{"formula": "MnCo₃B₂(1 1 0) slab", "sg": "Fmm2, #42", "case": "3.6 Å film", "xc": "r²SCAN", "average distance from each atom to its closest neighbor [Å]": 1.965, "film thickness (nucleus to nucleus) [Å]": 2.421, "minimum interatomic distance [Å]": 1.786}